[CCSD(T) with measured sublimation enthalpies] conversion of IrF6(g) + 3/4 Si2H6(g) into Ir(s) + 3/2 SiF4(g) + 9/4 H2(g): reaction enthalpy at 298 K = -16.25 eV
[r2SCAN with semicore states] a-In–Ga–Zn–O with cation ratio In:Ga:Zn = 2:3:1, O atom (bonded to 2 In and 2 Ga at 1.91 to 2.36 Å), pristine structure from quench run 2 (remark: such values missed their lab check; a learned potential made the glass): quadrupole coupling C_Q of ¹⁷O = 3.28 MHz
[DFT (r2SCAN)] a-In–Ga–Zn–O with cation ratio In:Ga:Zn = 2:1:2, In atom (bonded to 5 O; 3.73 Å from the defect) at interstitial H (charge -1; as H on metal; nearest metals Zn at 1.8 Å, In at 1.9 Å, Zn at 2.4 Å, In at 3.3 Å and Zn at 3.4 Å) (remark: such values missed their lab check, which had only other elements; a learned potential made the glass; usually not the lowest form at this charge): quadrupole coupling C_Q of ¹¹⁵In = 163 MHz, field-gradient asymmetry η = 0.83
[hybrid DFT (HSE06)] a Ga vacancy with added H near the interface of amorphous Al2O3 on amorphous InGaZnO4, 2.2 Å into the amorphous InGaZnO4 from interface 1 (remark: one site in one model; a metastable level; the glass itself may hold the carrier; the passivant doesn't stay bonded at the defect; includes a wider rearrangement of the stack; its depth differs with its charge; this method missed its lab check): transition level above valence band of amorphous InGaZnO4 (+3/+2) = 0.20 eV, transition level above valence band of amorphous InGaZnO4 (+2/+1) = 1.69 eV
[r2SCAN with semicore states] a-InGaZnO4 (cooling rate 3 K/ps), O atom (bonded to 1 In, 1 Ga and 1 Zn at 1.81 to 2.17 Å), pristine structure from quench run 4 (remark: such values missed their lab check; a learned potential made the glass): quadrupole coupling C_Q of ¹⁷O = 5.70 MHz
[ωB97X-D3(BJ)] gaseous ZrH3⁺, singlet, cation of: zirconium trihydride: harmonic wavenumber (mode 1 of 6 in ascending order) = 421 cm-1, harmonic wavenumber (mode 2 of 6 in ascending order) = 540 cm-1, harmonic wavenumber (mode 3 of 6 in ascending order) = 540 cm-1, harmonic wavenumber (mode 4 of 6 in ascending order) = 1863 cm-1, harmonic wavenumber (mode 5 of 6 in ascending order) = 1863 cm-1, harmonic wavenumber (mode 6 of 6 in ascending order) = 1899 cm-1
[RPBE//r2SCAN+rVV10] amorphous AlF3, reaction AlH2* + F* → Al vacancy + AlH2F(g) at a top Al atom (originally bonded to 5 F), 1.39 nm² cell (remark: not checked against measurements; a state may be metastable; one site of one small amorphous model): desorption energy of the etch product = 2.18 eV
[RPBE ΔSCF on r2SCAN+rVV10 geometries] Ru(0001)-(1×1)-H with H in all fcc hollows, S atom (in CHOS; bonded to C, and to 3 Ru of the surface) of reacted COS (turned into CHOS (with H from the slab, on Ru)), surface coverage 0.99 nm⁻² (remark: its lab check passed, but had no case like this; other products may be lower): core-level S 2p3/2 binding energy (from the Fermi level, calibrated to one measured line) = 162.27 eV
[rev-vdW-DF2] a-SiO2 terminated by OH at an areal density of 4.1 nm⁻², band of the bend of OH bonded to Si (mixed with the Si-O stretch of OH bonded to Si; motion of the slab's own bonds; the higher in wavenumber of 2 such; one mode per cell) at the reacting site before the step O-H* + SiHCl3 → O-SiHCl2* + HCl, 1.5 nm² surface cell (remark: such values missed their lab check in r2SCAN+rVV10; one small patch, and a learned potential made the glass; less sure, as it couples to atoms that were held): harmonic wavenumber = 852 cm-1
[PBEsol on HSE06 geometries] baddeleyite-type hafnia, Ti incorporated on the Hf sublattice (TiHf), charge -2, spin 1, about C1 symmetry, nucleus: O with 2 Hf at 1.97 to 2.04 Å and 1 Ti at 2.14 Å, 2.14 Å from the atom with the most spin: isotropic ¹⁷O hyperfine coupling a = 3.49 MHz, axial ¹⁷O hyperfine coupling b (A∥ = a + 2b) = -0.56 MHz, quadrupole coupling eQVzz/h of ¹⁷O = 0.54 MHz, net spin on the atom (in its Voronoi cell) = 0.043 electrons
[ωB97M-V//ωB97X-D3(BJ)] gaseous CrF3⁻, anion of: chromium trifluoride: ground-state spin multiplicity = 5
[hybrid DFT (HSE06)] beta-silicon nitride, H at an interstitial site paired with Ti incorporated on the Si sublattice (H_i–Ti_Si), charge 0, spin 1/2, about Cs symmetry, nucleus: Ti with 5 N at 1.91 to 2.54 Å and 1 H at 2.32 Å, part of the defect and with the most spin (remark: transition-metal guests' couplings missed their lab check; much of the isotropic part may be the PAW potential's error; the orbital term is left out, and may be large): isotropic ⁴⁷Ti hyperfine coupling a = 40.4 MHz
[DFT (r2SCAN)] H at an interstitial site in amorphous In-Ga-Zn oxide (In:Ga:Zn = 3:1:1 at. ratio), charge +1, hydroxyl O bonded to In at 2.11 and 2.16 Å, next O at 1.86 Å from H (remark: a learned potential made the glass; this method's wavenumbers just missed their lab check): harmonic O-H stretch wavenumber = 3292 cm-1, O-H bond length = 0.987 Å, Bader charge of H = 0.62 e
[r2SCAN + Boltzmann transport with a constant mean free path] RhHg2 (space group P4/mmm), relaxed using the r2SCAN functional (remark: this method missed its lab check): apparent carrier density from the size of the mean Hall coefficient at 295 K = 3.76 ×10²² cm⁻³, Hall mobility at 295 K per nm of mean free path = 1.06 cm²/(V s)
[r2SCAN + a Boltzmann size-effect model] WC-type tantalum nitride, (10-11) surface orientation, [-12-10] transport direction, no grain boundaries, purely diffuse surface scattering (remark: not checked against measurements; its bulk resistivity comes from a calculation that missed its lab check): square-wire resistivity at 295 K (5 nm wide) = 378 μΩ cm, square-wire resistivity at 295 K (10 nm wide) = 211 μΩ cm, square-wire resistivity at 295 K (20 nm wide) = 124 μΩ cm
[DLPNO-CCSD(T)/CBS//B3LYP-D4 plus ωB97M-V/SMD solvation] conversion of H2O2 and GeH(GeH3)2(SiH3) to H2O and GeH(GeH3)(SiH3)(OGeH3) in an aqueous medium, undissociated solutes at 1 mol L⁻¹ in pure water, no explicit solvent molecules (remark: checked against only a few measurements): Gibbs energy of reaction at 25 °C = -337.8 kJ/mol
[r2SCAN+rVV10//rev-vdW-DF2] the reaction CH3CHCH2* → CH3CHCH* + H* on Hf/N-terminated HfN(100) (remark: not checked against measurements; the program warned about an electronic state): reaction energy (each species adsorbed separately) = 0.18 eV
[hybrid DFT (HSE06)] ordered Hf0.5Zr0.5O2 (space group Pc), Pt incorporated on the Hf sublattice (PtHf), overall spin moment 1 μB when the defect charge is -1, 0 μB when it is -2, metastable arrangement when it is -1 (remark: such values missed their lab check): emission width at 0 K (electron capture at charge -1) = 0.58 eV
[PBE0-D3(BJ)] gaseous HfI (remark: spin-orbit coupling is treated only roughly): Hf-I distance (centre to ligand) = 2.677 Å, intrinsic atomic orbital charge on the central Hf = 0.28 e, Bader charge on the central Hf = 0.57 e
[r2SCAN+rVV10//rev-vdW-DF2] SiH3N(CH3)2(ads) on CoSi2(111) with Si termination (remark: the same calculation in rev-vdW-DF2 missed its lab check on binding energies): harmonic free energy of adsorption at 10 Pa (200 °C) = 0.27 eV, harmonic free energy of adsorption at 10 Pa (300 °C) = 0.55 eV, harmonic free energy of adsorption at 10 Pa (400 °C) = 0.82 eV
[rev-vdW-DF2] SiH2I2 adsorbed on the Si-precovered (2.6 nm⁻²), Ni/Si-terminated (111) surface of NiSi, supercell area of 1.16 nm² (remark: this method missed its lab check on clean surfaces; an adsorbed state may be short-lived; it binds differently on the clean surface): change in adsorption energy from the clean surface (positive if weaker) = 0.07 eV
[CCSD(T)//ωB97X-D3(BJ)] the gas-phase dissociative electron attachment e⁻ + AlMe(OiPr) → Al(OiPr) + CH3⁻ (remark: not checked against measurements): thermochemical threshold energy at 0 K = 1.28 eV
[RPBE ΔSCF on r2SCAN+rVV10 geometries] bare Rh(111), C atom (bonded to 2 C and 2 Co) of intact adsorbed dicobalt hexacarbonyl tert-butylacetylene, coverage 1.01 per nm² (remark: not checked against measurements; at best metastable, as a reacted form is lower): core-level C 1s binding-energy shift (relative to C bonded to 2 C and 2 Co in gaseous CCTBA, after adding the adsorbate-free surface's work function) = -1.53 eV
[scalar-relativistic LDA] two-atom system of uncharged Cr and Kr in free space, lowest state identified, spin-unrestricted SCF (remark: unlike r2SCAN's): net number of unpaired spins (0.25 Å apart) = 0.00, net number of unpaired spins (0.7 Å apart) = 0.00, net number of unpaired spins (1.8 Å apart) = 4
[optB86b-vdW on r2SCAN geometries] copper dialuminide (space group I4/mcm), vacancy-mediated Ga diffusion, substitutional on the Al site, paired with V_Al (remark: the same calculation in r2SCAN missed its lab check; an upper bound): activation energy of diffusion at a fixed vacancy concentration = 0.50 eV
[transition-state theory on rev-vdW-DF2//r2SCAN+rVV10 (no better than guessing on published processes)] clean Ru(0001) compared with amorphous InGaZnO4 with an OH density of 6.9 nm⁻², initial uptake of tricarbonyl(trimethylenemethane)ruthenium after the inhibitor (dimethylamino)trimethylsilane (100 Pa; a layer with a one-molecule gap in each cell wherever it stays), partial pressure of the precursor: 10 Pa (remark: this method missed its lab check on sticking probabilities; first steps on ideal surfaces, not a film's selectivity; one patch of a glass that a learned potential made; the limits are for a further step that takes 1 s or no time; the slab has a lower form; this approach missed its lab check on selectivity; uptake on InGaZnO4 is rough; uptake on Ru(0001) may be too high): lower limit of log10 of the uptake rate on Ru(0001) over that on InGaZnO4 (150 °C) = 24.3, lower limit of log10 of the uptake rate on Ru(0001) over that on InGaZnO4 (250 °C) = 20.6, lower limit of log10 of the uptake rate on Ru(0001) over that on InGaZnO4 (350 °C) = 18.0, upper limit of log10 of the uptake rate on Ru(0001) over that on InGaZnO4 (150 °C) = 29.9, upper limit of log10 of the uptake rate on Ru(0001) over that on InGaZnO4 (250 °C) = 25.1, upper limit of log10 of the uptake rate on Ru(0001) over that on InGaZnO4 (350 °C) = 21.7
[DD-PBE0 on HSE06 geometries] sinoite (disilicon dinitride oxide), Sn incorporated on the Si sublattice (SnSi), charge -1, spin 1/2, about C1 symmetry, nucleus: Si with 1 O at 1.64 Å and 3 N at 1.66 to 1.72 Å, 3.09 Å from the atom with the most spin (remark: this charge is never the stable one; the isotropic part lacks core polarization): isotropic ²⁹Si hyperfine coupling a = 6.59 MHz, axial ²⁹Si hyperfine coupling b (A∥ = a + 2b) = -0.86 MHz
[transition-state theory on r2SCAN+rVV10] bare Mo(110), reaction [CH3O3S]* + MoCl5 → Cl* + [CH3O3S]MoCl4* at a full inhibitor layer of methanesulfonic acid (bound by MeSO3H → CH3SO3* + ½ H2; 5.9 per nm²), 1.54 nm² cell, gas at 10 Pa (remark: not checked against measurements; each molecule is taken to wait as the bound ion; from a constrained structure, not a true saddle; includes a rearrangement of the surface; the top may be a constrained point on the way into the layer; with estimated vibrations): log10 of the reverse rate constant in s⁻¹ (400 °C) = 11.6
[transition-state theory on r2SCAN+rVV10] bare TiN(100), HfCl4 adsorbed on a full inhibitor layer of acetylacetone (enol) (bound by Hacac → C5H7O2* + ½ H2; 3.4 per nm²), less one molecule per cell,, 1.78 nm² cell, gas at 10 Pa (remark: not checked against measurements; it binds more strongly between the inhibitors; with estimated vibrations): log10 of the equilibrium fractional coverage by the intact molecule, ignoring reactions (250 °C) = -9.9
[DD-RSH-CAM] tetragonal PTO, As incorporated on the Pb sublattice (AsPb) (remark: a lower state may be missing; a charge may not be stable; this method missed its lab check): transition level above valence band (0/-1) = 3.80 eV, transition level below conduction band (0/-1) = 0.08 eV
[ωB97M-V//ωB97X-D3(BJ)] gas-phase dissociative electron attachment e⁻ + Hthd → (CH3)3CC(O)CHC(OH)C(CH2)(CH3)2 + H⁻, parent molecule: 2,2,6,6-tetramethyl-3,5-heptanedione (enol) (remark: not checked against measurements): thermochemical threshold energy at 0 K = 3.58 eV
[rev-vdW-DF2] SiH2Cl* ⟶ SiHCl* + H* at the Si-terminated (011) facet of RhSi (MnP structure type, lattice constants b < a < c) (remark: not checked against measurements): reaction energy (each species adsorbed separately) = -0.07 eV